The reaction Ru(tmm)(CO)3 → Ru(tmm)(CO)2* + CO (Ru(tmm)(CO)3 = tricarbonyl(trimethylenemethane)ruthenium) at a full inhibitor layer of 1,2-ethanedithiol (bound by ethanedithiol + NH2* → C2H5S2* + NH3; 3.4 per nm²), less one molecule per cell, on amorphous Si₃N₄ surface with 4.3 NH₂ nm⁻² and 4.3 NH nm⁻² (1.16 nm² cell) was studied in ωB97M-V//r2SCAN+rVV10 (remark: not checked against measurements; an unconfirmed saddle; its edge-sharing tetrahedra may be unusually reactive; one patch of a glass that a learned potential made; the reference layer relaxed to a lower form; the slab has a lower form), where its transition-state energy referenced to the reactants at infinite separation equals 1.15 eV and its ΔE‡ shift of the TS level by the inhibitor (inhibited − uninhibited, best site on each) equals 0.30 eV. The reaction O-[C6H15Si]* + Ru(EtCp)2 → O-Ru(EtCp)* + [C6H15Si]EtCp (Ru(EtCp)2 = bis(ethylcyclopentadienyl)ruthenium) at a full inhibitor layer of (tert-butyl)(dimethylamino)dimethylsilane (bound by SiMe2(tBu)(NMe2) + H* → SiC6H15* + C2H7N; 2.1 per nm²), less one molecule per cell, on non-crystalline SiO₂ with 4.1 surface OH groups per square nanometer (1.45 nm² cell) was studied in rev-vdW-DF2//r2SCAN+rVV10 (remark: not checked against measurements; from a constrained structure, not a true saddle; one patch of a glass that a learned potential made; the slab has a lower form), where its transition-state energy referenced to the reactants at infinite separation equals 4.22 eV and its energy barrier with respect to the adsorbed state equals 5.02 eV. Within ωB97M-V//r2SCAN+rVV10, the reaction O-[C2H6ClSi]* + HfCl4 → O-HfCl3* + [C2H6ClSi]Cl at a full inhibitor layer of dichlorodimethylsilane (bound by SiMe2Cl2 + H* → SiC2H6Cl* + HCl; 3.3 per nm²), less one molecule per cell, on non-crystalline HfO₂ with 6.7 surface OH groups per square nanometer (1.19 nm² cell) (remark: not checked against measurements; an unconfirmed saddle; one patch of a glass that a learned potential made) is found to have a transition-state energy referenced to the reactants at infinite separation of 0.56 eV and an energy barrier with respect to the adsorbed state of 1.96 eV. The reaction MoO2Cl2 → MoOCl2* + O* at a full inhibitor layer of butylphosphonic acid (bound by BuPO3H2 → PC4H10O3* + ½ H2; 5.7 per nm²) on Ru(0001) (clean surface) (1.57 nm² cell) was studied in rev-vdW-DF2//r2SCAN+rVV10 (remark: not checked against measurements; a higher saddle may lie on the way; an inhibitor lifts off the surface, over an unknown barrier; includes a rearrangement of the surface; other bonds change too; the inhibitors move aside, over an unknown barrier; the reference layer relaxed to a lower form; the top may be a constrained point on the way into the layer), where its transition-state energy referenced to the reactants at infinite separation equals 1.18 eV and its ΔE‡ shift of the TS level by the inhibitor (inhibited − uninhibited, best site on each) equals 3.71 eV. The reaction Hf(MeCp)2Me2 → Hf(MeCp)2Me* + Me* (Hf(MeCp)2Me2 = dimethylbis(methylcyclopentadienyl)hafnium) on Mo(110) (clean surface) (1.12 nm² cell) was studied in optB88-vdW//r2SCAN+rVV10 (remark: r2SCAN+rVV10 missed its lab check on barriers; from a constrained structure, not a true saddle), where its transition-state energy referenced to the reactants at infinite separation equals -1.21 eV. Within rev-vdW-DF2//r2SCAN+rVV10, the reaction [C3H4F3S]* + MoCl5 → Cl* + [C3H4F3S]MoCl4 at a full inhibitor layer of CF3C2H4SH (bound by CF3C2H4SH → C3H4SF3* + ½ H2; 5.6 per nm²), less one molecule per cell, on bare TiN(100) (1.78 nm² cell) (remark: not checked against measurements; from a constrained structure, not a true saddle; the top may be a constrained point on the way into the layer) is found to have a transition-state energy referenced to the reactants at infinite separation of 1.02 eV. The reaction HfCp2Me2 → Hf(C5H5)2Me* + Me* (HfCp2Me2 = bis(cyclopentadienyl)dimethylhafnium) at a full inhibitor layer of 3-hexyne (bound by hexyne → C6H9* + ½ H2; 2.7 per nm²) on Cu(111) (clean surface) (1.48 nm² cell) was studied in optB88-vdW//r2SCAN+rVV10 (remark: not checked against measurements; from a constrained structure, not a true saddle; the inhibitors move aside, over an unknown barrier), where its transition-state energy referenced to the reactants at infinite separation equals 0.87 eV, its energy barrier with respect to the adsorbed state equals 1.61 eV and its ΔE‡ shift of the TS level by the inhibitor (inhibited − uninhibited, best site on each) equals 0.96 eV. Within rev-vdW-DF2//r2SCAN+rVV10, the reaction [C4H9S]* + Hf(MeCp)2Me2 → Me* + [C4H9S]Hf(MeCp)2Me (Hf(MeCp)2Me2 = dimethylbis(methylcyclopentadienyl)hafnium) at a full inhibitor layer of butanethiol (bound by BuSH → C4H9S* + ½ H2; 6.1 per nm²), less one molecule per cell, on W(110) (clean surface) (1.48 nm² cell) (remark: not checked against measurements; from a constrained structure, not a true saddle; the reference layer relaxed to a lower form) is found to have a transition-state energy referenced to the reactants at infinite separation of 5.42 eV and an energy barrier with respect to the adsorbed state of 6.00 eV. The reaction Si-H* + Ru(EtCp)2 → Si-Ru(EtCp)* + EtCpH (Ru(EtCp)2 = bis(ethylcyclopentadienyl)ruthenium) at a full inhibitor layer of butanethiol (bound by BuSH + NH2* → C4H9S* + NH3; 3.4 per nm²) on NH₂/H-terminated Si(100)-(2×1) (one of each per dimer, all NH₂ on the same side of the dimer row) (1.18 nm² cell) was studied in rev-vdW-DF2//r2SCAN+rVV10 (remark: not checked against measurements), where its transition-state energy referenced to the reactants at infinite separation equals 1.84 eV, its energy barrier with respect to the adsorbed state equals 2.45 eV, its ΔE_r for forming the adsorbed products from the non-interacting reactants equals 1.67 eV and its overall energy change of reaction from isolated reactants to isolated products equals 1.15 eV. The reaction Ru(dmpd)* + H2 → RuH* + Hdmpd on Cu2O(100) with 5.6 bridging OH per nm² (a model of copper's native oxide), carrying the product of O-H* + Ru(dmpd)2 → O-Ru(dmpd)* + Hdmpd (1.43 nm² cell) was studied in optB88-vdW//r2SCAN+rVV10 (remark: not checked against measurements; a spin crossing wasn't calculated; the precursor's own reaction is doubtful; the reference surface relaxed to a lower form), where its transition-state energy referenced to the reactants at infinite separation equals 0.10 eV. Within HSE06-D3(BJ)//r2SCAN+rVV10, the reaction Ru(tmm)(CO)3 → Ru(tmm)(CO)2* + CO (Ru(tmm)(CO)3 = tricarbonyl(trimethylenemethane)ruthenium) at a full inhibitor layer of (dimethylamino)trimethylsilane (bound by SiMe3(NMe2) + H* → SiC3H9* + C2H7N; 2.3 per nm²) on hydroxylated rutile SnO₂ (110) slab with 4.7 terminal OH/nm² and 4.7 bridging OH/nm² (1.29 nm² cell) (remark: not checked against measurements; from a constrained structure, not a true saddle; its electronic state is in doubt; sensitive to the slab's thickness) is found to have a transition-state energy referenced to the reactants at infinite separation of 4.58 eV, an energy barrier with respect to the adsorbed state of 5.03 eV and a ΔE‡ shift of the TS level by the inhibitor (inhibited − uninhibited, best site on each) of 3.52 eV. Within HSE06-D3(BJ)//r2SCAN+rVV10, the reaction O-H* + HfCp(NMe2)3 → O-Hf(NMe2)3* + CpH (HfCp(NMe2)3 = (cyclopentadienyl)tris(dimethylamido)hafnium) on wurtzite-structure (B4) CoO(0001) with 5.7 bridging OH per nm², standing in for the native oxide of cobalt (1.40 nm² cell) (remark: r2SCAN+rVV10 missed its lab check on barriers; a higher saddle may lie on the way; a lower path may exist) is found to have a transition-state energy referenced to the reactants at infinite separation of -0.73 eV. The reaction O-H* + MoO2(acac)2 → O-MoO2(acac)* + Hacac (MoO2(acac)2 = bis(acetylacetonato)dioxomolybdenum) at a full inhibitor layer of (dimethylamino)trimethylsilane (bound by SiMe3(NMe2) + H* → SiC3H9* + C2H7N; 2.7 per nm²) on amorphous Al2O3 with 7.2 OH per nm² (1.11 nm² cell) was studied in rev-vdW-DF2//r2SCAN+rVV10 (remark: not checked against measurements; from a constrained structure, not a true saddle; one patch of a glass that a learned potential made; the slab has a lower form; the true top may be higher), where its transition-state energy referenced to the reactants at infinite separation equals 0.61 eV and its energy barrier with respect to the adsorbed state equals 1.37 eV. Within optB88-vdW//r2SCAN+rVV10, the reaction O-H* + HfCl4 → O-HfCl3* + HCl at a full inhibitor layer of ethanol (bound by EtOH + OH* → C2H5O* + H2O; 3.4 per nm²), less one molecule per cell, on native oxide of molybdenum, modeled as amorphous MoO₃ with 4.1 OH per nm² (1.46 nm² cell) (remark: not checked against measurements; from a constrained structure, not a true saddle; one patch of a glass that a learned potential made; the products lie above the transition state) is found to have a transition-state energy referenced to the reactants at infinite separation of -0.75 eV and a ΔE‡ shift of the TS level by the inhibitor (inhibited − uninhibited, best site on each) of -0.09 eV. Within HSE06-D3(BJ)//r2SCAN+rVV10, the reaction O-H* + MoO2Cl2 → O-MoO2Cl* + HCl at a full inhibitor layer of (dimethylamino)trimethylsilane (bound by SiMe3(NMe2) + H* → SiC3H9* + C2H7N; 3.3 per nm²), less one molecule per cell, on Si0.5Ge0.5(100), with OH on each dimer's Si and H on its Ge, on alternate sides of the row (1.22 nm² cell) (remark: not checked against measurements; one random arrangement of the alloy) is found to have a transition-state energy referenced to the reactants at infinite separation of -0.21 eV, an energy barrier with respect to the adsorbed state of 0.73 eV, a ΔE‡ shift of the TS level by the inhibitor (inhibited − uninhibited, best site on each) of 0.12 eV, a ΔE_r for forming the adsorbed products from the non-interacting reactants of -0.44 eV and an overall energy change of reaction from isolated reactants to isolated products of -0.32 eV. Within r2SCAN+rVV10, the reaction Ru(EtCp)2 → Ru(EtCp)* + EtCp* (Ru(EtCp)2 = bis(ethylcyclopentadienyl)ruthenium) on Ta(110) (clean surface) (1.23 nm² cell) (remark: this method missed its lab check on barriers; a higher saddle may lie on the way) is found to have a transition-state energy referenced to the reactants at infinite separation of -3.90 eV.